Simulation summary

Formula & Symmetry & Case & Theory & Remark & Result & measured \\
\hline
hexagonal TlInS₂(101̄2) on top of cubic SrTiO₃(100), lattice match 3 & - & - & r2SCAN+rVV10 & - & work of separation 0.728 J m⁻²; shortest film–substrate distance 2.61 Å; interface dipole potential 0.0983 eV & - \\
Im-3m W(110) on Immm RbO(011) & - & - & r2SCAN+rVV10 & - & shortest film–substrate distance 3.60 Å; interface dipole potential 3.15 eV & - \\
tetragonal TaTe₄(100) on top of orthorhombic SrZnO₂(101) & - & - & r2SCAN+rVV10 & - & shortest film–substrate distance 2.79 Å; interface dipole potential 0.564 eV & - \\
hexagonal InN(0001)A/trigonal SnS₂(0001) heterojunction & - & - & r2SCAN+rVV10 with HSE06 band edges & - & VBO (film relative to the substrate) 0.313 eV; CBO (film relative to the substrate) -1.29 eV & - \\
Fd-3m ZnGa2O4(100) on I4/mmm Ba2PbO4(001) & - & - & r2SCAN+rVV10 with HSE06 band edges & - & VBO (film relative to the substrate) -2.41 eV; CBO (film relative to the substrate) -0.402 eV & - \\
bcc V(110) on top of orthorhombic SiS₂(010), lattice match 3 & - & - & r2SCAN+rVV10 & - & shortest film–substrate distance 2.24 Å; interface dipole potential 0.0796 eV & - \\
BaSiS₃ & P2₁/c, monoclinic & - & r2SCAN+rVV10 & - & magnetization M 0.00 μB/atom & - \\
WC-type ZrTe(101̄1) on top of monoclinic ZnSiO₃(010) & - & - & r2SCAN+rVV10 & - & shortest film–substrate distance 1.97 Å; interface dipole potential -0.195 eV & - \\
hexagonal ZrB₂(101̄1) on top of hexagonal BaAgP(0001) & - & - & r2SCAN+rVV10 & this method failed a lab check: work of separation & work of separation 0.849 J m⁻² & - \\
orthorhombic TaVO₅(010) on top of cubic Ge(111) & - & - & r2SCAN+rVV10 & - & work of separation 1.11 J m⁻²; shortest film–substrate distance 1.84 Å; interface dipole potential 1.06 eV & - \\
Fe₃Pd₄ & C2/m, monoclinic & - & r2SCAN meta-GGA & - & bulk modulus 175 GPa & - \\
monolayer LaOBr stacked on monolayer BiOBr & - & - & HSE06 with r2SCAN's spin-orbit shift & - & calculated E_g(bottom layer) 3.08 eV; calculated E_g(top layer) 5.54 eV & - \\
Ag/CdSe(0001) interface & - & - & r2SCAN with HSE06 band edges & this method failed a lab check: a barrier's change between two contacts on one III–V crystal; this method failed a lab check: a barrier's change between two nitrides or other such compounds on Si or Ge & Φ_Bn 0.332 eV; Φ_Bp 1.08 eV & Ag on CdSe: Schottky barrier for electrons 0.43 eV (300 K, vacuum cleaved, photoresponse) \\
a-Al₀.₆Ca₀.₄O₁.₃ gate dielectric on GaN & - & - & r2SCAN with hybrid band edges & a learned potential made the glass & valence-edge offset (barrier for holes) 1.27 eV & - \\
β-(AlₓGa₁₋ₓ)₂O₃ (x = 0.125)/β-AlₓIn₁₋ₓGaO₃ (x = 0.75), (010) orientation, at the in-plane lattice constant of β-Al₀.₂₅Ga₁.₇₅O₃ & - & - & a dielectric-dependent hybrid + spin-orbit coupling & this method failed a lab check: barrier for holes & VBO (first layer relative to the second layer) 0.0239 eV & - \\
tetragonal TeO₂(101)/rock-salt CdO(100) heterojunction & - & - & r2SCAN+rVV10 with HSE06 band edges & - & VBO (film relative to the substrate) -0.804 eV; CBO (film relative to the substrate) 2.44 eV & - \\
hexagonal MoTe₂(0001) on top of tetragonal AlInAs₂(100) [zincblende (110)], lattice match 2 & - & - & r2SCAN+rVV10 & - & work of separation 0.261 J m⁻²; shortest film–substrate distance 3.55 Å; interface dipole potential -0.127 eV & - \\
CaZrSb & P4/nmm, tetragonal & - & r2SCAN meta-GGA & - & magnetization M 0.00 μB/atom & - \\
CoTi/a-Al₂O₃ stack & - & - & r2SCAN meta-GGA & a learned potential made the glass & work function Φ of the detached electrode 3.50 eV; unrelaxed work of separation 2.91 J m⁻² & - \\
monolayer BiOBr on PtTe2 & - & - & r2SCAN+rVV10 & - & unrelaxed work of separation W_sep 0.220 J m⁻²; height of the monolayer above the substrate surface 3.52 Å; WF of the contact 4.39 eV; ΔE_vac on adding the sheet 0.205 eV & - \\
In₀.₁₈₇₅Al₀.₂₅Ga₀.₅₆₂₅As/GaAs₁₋ₓPₓ (x = 0.1875), (001) orientation, at the in-plane lattice constant of GaAs & - & - & HSE06 + spin-orbit coupling & - & CBO (second layer relative to the first layer) 0.0359 eV; VBO (first layer relative to the second layer) -0.00576 eV; calculated E_g(first layer) 1.43 eV; calculated E_g(second layer) 1.46 eV & - \\
monolayer CH stacked on monolayer ZrSeS & - & - & HSE06 with r2SCAN's spin-orbit shift & unreliable, as it has next to no gap & calculated E_g(bottom layer) 1.38 eV; calculated E_g(top layer) 4.32 eV & - \\
interface between CoAl(110) and Ta₂C(0001) & - & - & r2SCAN+rVV10 & - & work of separation 4.95 J m⁻²; work of adhesion (capped at twice the metal surface energy) 4.95 J m⁻²; contact angle 31.8 degrees; interfacial spacing d 2.21 Å & - \\
monoclinic Ir₄Si₅(001) on top of tetragonal Cu₂CdSiTe₄(103), lattice match 2 & - & - & r2SCAN+rVV10 & - & shortest film–substrate distance 2.29 Å; interface dipole potential 0.224 eV & - \\
P63/mmc InGaO3(11-20) on F-43m ZnSe(110) & - & - & r2SCAN+rVV10 & - & work of separation 0.823 J m⁻²; shortest film–substrate distance 1.94 Å; interface dipole potential -1.07 eV & - \\
L12 Cu₃Au & - & (221) face & r2SCAN meta-GGA & - & work function 4.70 eV & - \\
Fm-3m Ag(111) on R-3m RbDyO2(10-14) & - & - & r2SCAN+rVV10 with HSE06 band edges & this method failed a lab check: a barrier's change between two metals on one substrate; 4f levels left out & Φ_Bn 2.66 eV; Φ_Bp 2.37 eV & - \\
orthorhombic CsS(010) on top of trigonal ZrSe₂(0001) & - & - & r2SCAN+rVV10 & - & work of separation 0.334 J m⁻²; shortest film–substrate distance 3.18 Å; interface dipole potential -1.55 eV & - \\
hexagonal AlN(112̄0) on top of cubic C(110) & - & - & r2SCAN+rVV10 & - & work of separation 2.40 J m⁻²; shortest film–substrate distance 1.45 Å & - \\
fcc Pb(100) on top of cubic CaO(100) & - & - & r2SCAN+rVV10 & this method failed a lab check: work of separation & work of separation 0.624 J m⁻² & - \\
interface between TiN(001) and Ti₂N(111) & - & - & r2SCAN+rVV10 & - & work of separation 2.78 J m⁻²; work of adhesion (capped at twice the metal surface energy) 2.78 J m⁻²; contact angle 56.1 degrees; interfacial spacing d 2.02 Å & - \\
orthorhombic LaScO₃(001) on top of cubic InP(110) & - & - & r2SCAN+rVV10 & - & work of separation 1.32 J m⁻²; shortest film–substrate distance 2.15 Å; interface dipole potential -1.58 eV & - \\